Simulation summary

| Crystal | Space group | Case | Theory | Remark | Result |
|---|---|---|---|---|---|
| wurtzite AlN | - | manganese interstitial (Mn_i), defect charge of +1 | PBEsol (partly with r2SCAN force constants) + T-matrix | not checked against measurements; the defect's scattering is probably a little low; a charged defect's resonance can depend on the cell's size | lowest resonance frequency in phonon scattering from the phase shifts, including broad resonances 8.0 THz |
| c-Si | - | boron–platinum complex (B_Si–Pt_Si), net spin moment: 1 μB for charge 0, 0 μB for charge -1 | r²SCAN | from an extrapolated curve; such barriers missed their lab check, and real ones can be far lower | classical electron trapping barrier from configuration-coordinate potential energy curves, defect charge 0 before capture 0.06 eV; classical hole capture barrier at charge -1 from the configuration coordinate diagram 1.03 eV |
| H-covered GaN(000-1) surface | - | neutral Sb atom on N's site, three out of four top-layer atoms carry H, 1.05 nm² simulation cell | r2SCAN+rVV10 | this method missed its lab check; includes a rearrangement of the surface | segregation energy from the fifth atomic layer to a covered top-layer site (negative if favourable) -2.69 eV; ΔE_seg, 5th atomic layer → threefold outermost-layer site (< 0 if favourable) -4.74 eV; fifth-to-third atomic layer segregation energy ΔE_seg (negative when energetically favored) -0.68 eV |
| molybdenum (110) with 0.5 monolayer of adsorbed oxygen in threefold hollow sites, forming a (2×1) superstructure | - | one impact of a neutral 25 eV Xe atom, incident along the normal, on a line that passes 0.97 Å from Mo 0.1 Å below the top and 1.70 Å from Mo at the top, slab at 0 K | r²SCAN | not checked against measurements; one trajectory, not a mean | ΔE from the pre-impact slab and free projectile to the relaxed slab and everything that left it, at rest 0.58 eV |
| RuSi | No. 221 | lithium-on-silicon substitution (Li_Si), chemical potentials bounded by the elemental phases or spontaneous vacancy formation, competing compounds not considered | optB86b-vdW on r2SCAN geometries | not checked against measurements; may not be converged with the cell's size | solution energy of Li under Ru-rich conditions, relative to bulk Li -1.30 eV; solution energy of Li under Si-rich conditions, relative to bulk Li -0.70 eV |
| AlSb (F-43m) with a substitutional cadmium concentration of 1.1×10²¹ cm⁻³ (6.25% of the aluminum sublattice) | - | periodic dopant array, charge state q = 0, cell fixed to the undoped r2SCAN+rVV10 lattice, no SOC | HSE06 on r2SCAN geometries | not checked against measurements | ratio of doped to pristine band group velocity at the Fermi level, with supercell folding corrected for 0.99; unfolded spectral weight at the Fermi wave vector k_F 75 %; cadmium admixture in the band at the Fermi energy 4.3 %; site-projected band weight at the Fermi surface (replaced atom, before doping) 0.9 % |
| SiH2SiH2(ads) → 2 SiH2(ads) on Mo3Si(110) (Si-terminated) with a preadsorbed O coverage of 5.9 nm⁻² | - | cell cross-section 1.35 nm^2 | optB88-vdW//rev-vdW-DF2 | not checked against measurements; an adsorbate has partly split; the layer rearranges into a higher form than its reference, and a lower one may exist | energy change of the surface reaction, each species adsorbed on its own -0.12 eV |
| the second intermediate in the aqueous cleavage of the Si-O bond of SiF3-OHf(OH)3 (a cluster model of a silicate of Hf) by OH⁻ | - | 3 further explicit waters, etchant at 1 mol/L, associative path; at this point: adduct | ωB97M-V/SMD//B3LYP-D4 | - | Wiberg bond order (WBO) of the silicon–oxygen bond to the leaving group 0.65; central Si atomic charge (IAO) 2.00 e; IAO partial charge of the leaving oxygen atom -0.85 e |
| monoclinic HfO2 | P21/c | W on Hf's site, with the pure elements as reservoirs | HSE | a hybrid suits this metal reservoir poorly; not checked against measurements | formation energy E_f of the defect with charge -3 for a Fermi level at the top of the valence band 22.25 eV; formation energy E_f of the defect with charge -4 for a Fermi level at the top of the valence band 27.91 eV |
| amorphous In-Ga-O with In:Ga = 2:1 | - | Ga atom (neighbours O at 1.81, 1.86, 1.92 and 1.97 Å; nearest metal Ga at 2.85 Å; 3.72 Å from the defect) at an O vacancy (charge +2; the missing O was bonded to 2 In and 1 Ga; nearest metals Ga at 2.0 Å, In at 2.3 Å, In at 2.5 Å, Ga at 2.7 Å and In at 3.0 Å) | LAK on r2SCAN geometries | such values missed their lab check; a learned potential made the glass | ⁷¹Ga NMR quadrupolar coupling parameter C_Q -25.9 MHz; quadrupolar asymmetry parameter η_Q 0.79 |
| 4H-SiC | No. 186 | scandium–vacancy complex (Sc_Si–V_Si), Si_k–Si_k site pair, M(q = 0) = 1 μ_B, M(q = -1) = 2 μ_B | HSE06 + one-dimensional multiphonon theory | the same atoms are lower as another defect; the spin is unsure; may be a broken-symmetry spin state; from an extrapolated curve; other routes probably dominate; such values missed their lab check badly, and real capture can be far faster | direct MPE hole capture cross section at 300 K (initial charge -1) 9.4e-16 cm²; direct MPE hole capture cross section at 150 K (initial charge -1) 1.2e-15 cm²; direct MPE hole capture cross section at 450 K (initial charge -1) 1.1e-15 cm²; hole trapping coefficient at 300 K via direct multiphonon emission, trap charge state -1 prior to capture 8.6e-09 cm³/s; thermal activation energy of σ_p near 300 K, hole capture by the defect in charge state -1 0.00 eV |
| bare monoclinic ZrO2(-111) | - | surface O atom (bonded to 2 Zr, and to Si of the adsorbate; 0.1 Å above the adsorbate-free surface's top heavy atom) beside reacted SiMeCl3 (split into CH3Cl2Si (on O and Zr) and Cl (on Zr)), coverage 0.75 per nm² | PBEsol ΔSCF on r2SCAN+rVV10 geometries | its lab check passed, but had no case like this; other products may be lower | O 1s binding energy (referenced to the vacuum level of the adsorbate-free surface, calibrated to one measured line) 536.64 eV; ΔBE(O 1s) vs. the substrate peak 1.30 eV |
| RhSi | No. 62 | copper diffusion by exchange with a vacancy, substitutional on the Si site, paired with a Si vacancy, b < a < c setting | optB86b-vdW on r2SCAN geometries | not checked against measurements; activation energies built on it missed their lab check | migration barrier E_m (∥ [010]) 0.50 eV; upper bound on the 3D migration barrier 1.63 eV; peak energy of the highest impurity–vacancy exchange step, measured from the most strongly bound impurity–vacancy pair 0.37 eV |
| amorphous In-Zn-O with In:Zn = 5:1 | - | O atom (bonded to 4 In; 2.78 Å from the defect) at an O vacancy holding two H (charge +2; as one H on metal and a hydroxyl; the missing O was bonded to 3 In; nearest metals In at 2.0 Å, In at 2.1 Å, In at 2.3 Å, Zn at 3.4 Å and In at 3.6 Å) | HSE06 on r2SCAN geometries | such values missed their lab check; a learned potential made the glass | ¹⁷O C_Q -2.64 MHz |
| single iron adatom at the B-type step edge, with its triangular microfacet, on iridium (111) | - | - | GGA-PBEsol | the same calculation in r2SCAN+rVV10 missed its lab check on barriers | upper-terrace diffusion barrier (hopping) 0.278 eV; hopping activation energy along the base of the step 0.583 eV; step-edge crossing barrier for a downward hop, referenced to the adatom at the upper edge 0.448 eV; additional step-edge barrier for hopping down, taken as descent saddle energy minus terrace saddle energy 0.215 eV; E_a for step descent by exchange (initial state at the upper step edge) 0.784 eV; ESB for descent by exchange (descent transition state relative to terrace transition state) 0.551 eV |
| amorphous In-Ga-Zn-O (In:Ga:Zn = 1:1:2) | - | O atom (bonded to 1 In, 1 Ga and 1 Zn; 3.35 Å from the defect) at interstitial H (charge -1; as a hydroxyl; nearest metals Zn at 2.4 Å, Zn at 2.5 Å, Zn at 2.6 Å, Zn at 2.7 Å and In at 2.8 Å) | r²SCAN | not checked against measurements; a learned potential made the glass; it may ionize in a larger cell; metals trap two of the electrons, and in HSE06 such forms are almost never as stable as charge +1; without the cell's charged background, about 0.2 eV higher per unit of positive charge; with the core hole its sign may differ | O 1s binding energy shift in the initial-state approximation, relative to the O mean in the pristine film -0.33 eV; defect-induced initial-state shift in the O 1s binding energy of the same atom -0.16 eV |
| OH-terminated anatase TiO2(001) with 4.7 terminal OH groups per nm² | - | reaction O-H* + SiH(NMe2)3 → O-SiH(NMe2)2* + HNMe2 (first ligand exchange), periodic surface cell, 1.28 nm² | r2SCAN+rVV10 | not checked against measurements | energy change on going from the separated reactants to the separated products -1.09 eV; reaction energy for the lowest-energy site found, between separated reactants and separated products -1.20 eV; reaction energy to the adsorbed product state, referenced to the separated reactants, before desorption -1.23 eV; E_des (product) 0.14 eV |
| wurtzite GaN | No. 186 | indium–manganese complex (In_Ga–Mn_Ga), charge 0, spin 2, about Cs symmetry, nucleus: Mn with 4 N at 1.92 to 2.03 Å, part of the defect and with the most spin | DD-PBE0 on HSE06 geometries | - | local spin population from Voronoi analysis 3.739 electrons |
| amorphous SiO2 with 4.1 OH per nm² | - | band of the Si-O stretch of OH bonded to Si (mixed with the bend of OH bonded to Si; the 3rd highest in wavenumber of 3 such; one mode per cell) at the reacting site after the step O-H* + O-Ru(C5H5)* → (O)2Ru* + CpH (earlier: RuCp2 binds at O-H and loses Cp as CpH), 1.5 nm² cell | rev-vdW-DF2 | such values missed their lab check in r2SCAN+rVV10; one small patch, and a learned potential made the glass; the product may have lower forms | ω_harm 860 cm⁻¹ |
| cleavage of chlorine from surface-bound SiClCH3, with SiCH3 and Cl both staying adsorbed, on Mo5Si3(110) terminated by silicon | - | - | RPBE//rev-vdW-DF2 | - | reaction barrier measured from the adsorbed reactant 0.83 eV |
| hydroxylated hexagonal La2O3(0001) at a coverage of 10.0 OH per nm² | - | band of the O-H stretch of weakly hydrogen-bonded OH bonded to three La (the lower in wavenumber of 2 such; one mode per cell) at the reacting site before the step O-HfCl3* + H2O → O-HfCl2(OH)* + HCl (earlier: HfCl4 binds at O-H and loses Cl as HCl), supercell cross-section 1.2 nm² | r2SCAN+rVV10 | such values missed their lab check in r2SCAN+rVV10; one of several forms of this termination; rough for a hydrogen-bonded group | Morse-corrected vibrational frequency 3481 cm⁻¹ |
| Cu(100) (clean surface) | - | ordered monolayer of the sulfonic acid C10H5F17O3S (R-SO3H → RSO3* + ½ H2, R = 1H,1H,2H,2H-perfluorodecyl), 3.16 molecules/nm², 1 per cell | rev-vdW-DF2 | this kind of calculation missed its lab check; such changes were mostly too negative | ΔΦ -0.06 eV |
| V_O with 2 added H near the m-HfO2(001)/a-SiO2 interface | - | at a depth of 5.9 Å in monoclinic HfO2 from interface 1 | HSE | one site in one model; the passivant doesn't stay bonded at the defect; this method missed its lab check | one third of the trace of the 177Hf hyperfine tensor A, atom with the most spin, charge state +3 152.5 MHz |
| Zn2SnO4 (P4122) with F on 3.12% of the O sites (1.5×10²¹ cm⁻³) | - | periodic array of neutral dopants, site beside 3 Zn and 1 Sn, at the undoped r2SCAN lattice, site symmetry 1, no spin-orbit coupling | r²SCAN | not checked against measurements; another form is close in energy, and other methods may prefer it | ratio of doped to pristine band group velocity at the Fermi level, with supercell folding corrected for 0.99; unfolded spectral weight at the Fermi wave vector k_F 98 %; fluorine admixture in the band at the Fermi energy 1.2 %; site-projected band weight at the Fermi surface (replaced atom, before doping) 1.7 % |
| NH3 coadsorbed with acac on Ru(10-15) (acac preadsorbed at 1.8 nm⁻²) | - | 1.69 nm² cell, acac: acetylacetonate | rev-vdW-DF2 | - | total net Bader charge summed over the adsorbate atoms 0.15 e; Δφ on adsorption -0.01 eV; highest harmonic wavenumber of the adsorbate 3453 cm⁻¹ |
| gas-phase dissociative electron attachment e⁻ + Co(CO)2(NO)(NCMe) → Co(CO)2(NCMe)⁻ + NO | - | NCMe: acetonitrile | B2GP-PLYP-D3(BJ)//ωB97X-D3(BJ) | not checked against measurements; the double hybrid and the other functionals disagree | 0 K thermochemical limit for the reaction -2.70 eV |
| amorphous In-Ga oxide (In:Ga = 1:2) | - | In atom (with a share of the trapped electrons; neighbours O at 2.09, 2.13, 2.17 and 2.32 Å; nearest metal Ga at 2.59 Å; 1.65 Å from the defect) at an O vacancy (charge 0; the missing O was bonded to 3 In and 1 Ga; nearest metals In at 1.7 Å, Ga at 2.1 Å, In at 2.3 Å, In at 2.4 Å and Ga at 3.0 Å) | r²SCAN | a learned potential made the glass | Δn_s in the atomic sphere relative to the same atom without the defect 0.11 |
| adsorbed AlCl3 on CoAl(110) (mixed Al/Co termination, PF3 precoverage 3.3 nm⁻²) | - | cell cross-section 0.91 nm^2 | rev-vdW-DF2 | - | closest Al(ads)–Co(surf) contact 2.28 Å; shortest Al-Al bond length at the adsorbate/surface interface 2.98 Å; closest Cl(ads)–Co(surf) contact 2.38 Å; closest Cl(ads)–Al(surf) contact 2.69 Å; longest intra-adsorbate Al-Cl bond length 2.53 Å |
| Zr | No. 194 | migration of the iridium interstitial | optB86b-vdW on r2SCAN geometries | not checked against measurements; a lower path may be missing | formation energy of the highest transition state for Ir migration, referenced to bulk Ir 0.55 eV |
| reaction Rh(MeCp)(chd)* → Rh(cyclo[C(CH2)CHCHCHCH])(chd)* + H* on Rh(111) precovered with 7.6 O per nm² | - | 1.57 nm² cell, chd: 1,3-cyclohexadiene | harmonic transition-state theory on optB88-vdW//rev-vdW-DF2 | the same calculation in rev-vdW-DF2 missed its lab check on clean surfaces' barriers; the layer has a lower arrangement that the search missed; the barrier may be too high, as the path starts above the reactants' lowest state; the layer rearranges into a higher form than its reference, and a lower one may exist; the search may have missed a lower arrangement of the layer; any barrier to entering the layer is left out; may be too fast, as any rise to the separated fragments isn't counted | common logarithm of the reaction probability per surface collision from the gas phase at 300 °C, layer blocking not included -2.1 |
| the gas-phase dissociative ionization e⁻ + FeCpH(CO) → FeH(CO)⁺ + Cp + 2 e⁻ | - | - | CCSD(T)//ωB97X-D3(BJ) | not checked against measurements; a large triples correction | 0 K thermochemical limit for the reaction 11.33 eV |
| atomic Cl adsorbed on Co/Si-terminated CoSi(100) precovered with 1.9 (Cp) per nm² | - | 1.56 nm² cell | optB88-vdW//rev-vdW-DF2 | the same calculation in rev-vdW-DF2 missed its lab check on clean surfaces; the clean surface's cell may differ in width | coverage-induced change in adsorption energy from the clean surface (positive if weaker) -0.12 eV |